At the r2SCAN on r2SCAN+rVV10 geometries level, a C atom (in C14H17Ru; bonded to 2 H and C, and to 2 Ru of the surface) of the adsorbed product of the step Ru(EtCp)2 → C14H17Ru* + H* (Ru(EtCp)2 dissociates at a C-H bond of an ethyl's CH3) on 0.25 ML O(hcp)/Ru(0001)-(2×2) (adsorbed at a surface density of 0.99 × 10¹⁴ per cm²) (remark: the product may have lower forms) shows a Bader charge of C (ground state) of -0.24 e, a Bader charge of C (with the core hole, counting its charge) of -1.08 e and an adsorbate's gain of Bader electrons with the core hole (which overstates the charge transfer) of 0.72.

At the transition-state theory on r2SCAN+rVV10 level, the reaction H* + H* → H2(g) (recombinative desorption) at two neighbouring atoms of a step's edge (Si-H and Si-H) on H-covered 4H-SiC(000-1) with bilayer steps (2.62 nm² cell) (remark: this method missed its lab check on barriers; a spin crossing wasn't calculated) shows a log10 of the rate constant of crossing the barrier in s⁻¹ (1100 °C) of 3.2, a log10 of the rate constant of crossing the barrier in s⁻¹ (1350 °C) of 5.0 and a log10 of the rate constant of crossing the barrier in s⁻¹ (1600 °C) of 6.3.